DFT results

Cd_i in amorphous Si3N4 (q = +2, E_F = E_g/2 above the VBM, average of the lowest-energy sites of all cells) was studied in DD-PBE0 on r2SCAN geometries (remark: not checked against measurements; a learned potential made the glass; the guest binds to a flaw of the glass in some cells), where its solution energy (against a free Cd atom) equals 0.86 eV.
Within LAK on r2SCAN geometries, a Zn atom (neighbours O at 2.00, 2.00, 2.04 and 2.18 Å; H at 1.88 Å; nearest metal In at 3.14 Å; 1.88 Å from the defect) at two interstitial H from a split H2 (charge 0; as one H on metal and a hydroxyl; the metals nearest to either H are Zn at 1.9 Å, In at 1.9 Å, Ga at 2.4 Å, In at 2.5 Å and Zn at 3.2 Å) in amorphous InGaZnO4 with a low mass density of 4.75 g cm⁻³ (remark: such values missed their lab check; a learned potential made the glass) is found to have a quadrupole coupling C_Q of ⁶⁷Zn of 12.5 MHz and a field-gradient asymmetry η of 0.62.
the TS for gas-phase activation of H2S by RhCl(CO)2 via oxidative addition to form RhH(SH)Cl(CO)2 (on the singlet potential energy surface) was studied in ωB97X-D3(BJ), where its S-H distance (breaking bond) equals 1.99 Å, its S-H Mayer bond order (breaking bond) equals 0.25, its Rh-S distance (forming bond) equals 2.29 Å, its Rh-S Mayer bond order (forming bond) equals 0.93, its Rh-H distance (forming bond) equals 1.55 Å and its Rh-H Mayer bond order (forming bond) equals 0.74.
Interstitial oxygen (O_i) diffusion in ZrC (space group #225) (lowest-energy state has O occupying a C site with that C displaced, partial pressures of H2O and H2 both 1 bar, assuming dilute solution and no compound) was studied in r2SCAN+rVV10 + harmonic transition-state theory on rescaled r2SCAN geometries and vibrations (remark: not checked against measurements; reaching this path from the most stable site may cost more), where its log10 of the permeability in atoms/(m s) (100 °C) equals -22.9, its log10 of the permeability in atoms/(m s) (400 °C) equals -3.5 and its log10 of the permeability in atoms/(m s) (800 °C) equals 5.6.
A Zn atom (bonded to 5 O at 1.98 to 2.35 Å) in amorphous indium gallium zinc oxide with an atomic ratio of In:Ga:Zn = 1:3:6 (defect-free quenched configuration #5) was studied in HSE06 on r2SCAN geometries (remark: such values missed their lab check; a learned potential made the glass), where its quadrupole coupling C_Q of ⁶⁷Zn equals 32.4 MHz.
An ordered monolayer of the carboxylic acid C12H24O3 (R-COOH → RCOO* + ½ H2, R = 11-hydroxyundecyl) on pristine RuAl(110) was studied in BEEF-vdW on rev-vdW-DF2 geometries (remark: this kind of calculation missed its lab check; r2SCAN+rVV10's magnetism here may be an artefact), where its packing density with the lowest energy per molecule (out of 3.19, 3.99 and 5.32) equals 5.32 molecules/nm².
The Sr_Hf-Zr_Hf associate in monoclinic HfO2 (charge -1, spin 1/2, about C1 symmetry, nucleus: Hf with 7 O at 2.03 to 2.28 Å, 3.89 Å from the atom with the most spin) was studied in r2SCAN on HSE06 geometries, where its net spin on the atom (in its Voronoi cell) equals 0.006 electrons.
Within HSE06, a Si vacancy with added 3 H near the interface of Si4O5N2 on Si(001) (3.4 Å into the Si from interface 1) (remark: one site in one model) is found to have a net spin moment (charge state -1) of 0.00 μB.
The reaction O-InCl2* + Sb(SiMe3)3 → O-InCl(Sb(SiMe3)2)* + SiMe3Cl (ligand swap with a co-reactant; following O-H* + InCl3 → O-InCl2* + HCl; the grafted In is bonded to one O and one OH of the surface) on hydroxylated α-cristobalite SiO2(101) with 4.9 single silanols per nm² (slab model with a 1.63 nm² lateral cell) was studied in ωB97M-V//r2SCAN+rVV10 (remark: not checked against measurements), where its activation barrier (from the adsorbed state) equals 1.16 eV, its transition-state energy (relative to the separated reactants) equals -0.48 eV and its reverse barrier (from the adsorbed products) equals 1.51 eV.
A substitutional Er impurity at the B site in zinc-blende boron nitride was studied in r2SCAN with HSE06 band edges, where its highest stable charge equals 1 e and its lowest stable charge equals 0.00 e.
Within HSE06 on r2SCAN geometries, an In atom (bonded to 6 O; 3.88 Å from the defect) at an O vacancy (charge +2; the missing O was bonded to 1 In and 2 Ga; nearest metals Ga at 2.1 Å, In at 2.1 Å, Ga at 2.2 Å, Ga at 2.6 Å and Ga at 3.4 Å) in a-In-Ga-O (cation ratio In:Ga = 1:2) (remark: such values missed their lab check, which had only other elements; a learned potential made the glass) is found to have a quadrupole coupling C_Q of ¹¹⁵In of 110 MHz.
an isolated Bi adatom at the A step of stepped Pt(111) (square microfacet) was studied in RPBE, where its energy at the step's foot relative to the terrace equals -0.606 eV.
An In atom (bonded to 5 O; to 6 O without the defect; 2.44 Å from the defect) at an O vacancy (charge 0; the missing O was bonded to 4 In; nearest metals In at 1.7 Å, In at 1.9 Å, In at 2.3 Å, In at 2.4 Å and Ga at 3.5 Å) in amorphous In-Ga oxide (In:Ga = 2:1) was studied in LAK on r2SCAN geometries (remark: such values missed their lab check, which had only other elements; a learned potential made the glass; it may ionize in a larger cell), where its quadrupole coupling C_Q of ¹¹⁵In equals 246 MHz.
Within r2SCAN, Ti in place of Al at the RuAl(110) / TaN(0001) (WC-type, Ta-terminated) coincidence interface (1 solute per 1.51 nm², 6:10 surface unit cell match, twist angle 24.7°, TaN strain 1.6% and -0.5%) (remark: this method missed its lab check; an idealized interface, with no sites tried inside the TaN; the host has moments that may be an artifact; the conductor would break within itself first) is found to have a Rice-Wang change in the work of separation per solute atom (negative if embrittling) (solute on the RuAl fracture surface) of -0.10 eV and a change in the work of separation per area (solute on the RuAl fracture surface) of -0.01 J/m².
a •In≡P2O dangling bond with an added Cl, near the HfO2/InP(001) interface with In termination (depth 1.0 Å in InP from interface 2, between its lower cation-terminated (001) face and HfO2) was studied in HISS (remark: one site in one model; the carrier is trapped on other atoms nearby; the site was built around H, so may be tight; a lower structure may be missing; the passivant also bonds to other atoms; not checked against measurements), where its binding energy (positive if bound) relative to a free Cl atom (charge 0 before and after) equals 3.65 eV.
Within HSE06 on r2SCAN+rVV10 geometries, cation–anion codoped Pca2₁ Hf0.5Zr0.5O2 (La on 6.25% of cation sites, H on 3.12% of anion sites) (cell relaxed to zero stress, single Hf15Zr15La2O62H2 SQS, all units switched together via the tetragonal structure) (remark: not checked against measurements) is found to have a switching barrier of 61.2 meV per formula unit.